Computed values

Sb2TeSe (P3m1), neutral interstitial oxygen atom (O_i), 36 atoms/cell by PBE+D3(BJ) → largest displacement of a host atom 0.510 Å
GaAl2PAs2 (Cm), neutral interstitial copper atom (Cu_i), 36 atoms/cell by DFT (r2SCAN) → largest displacement of a host atom 0.093 Å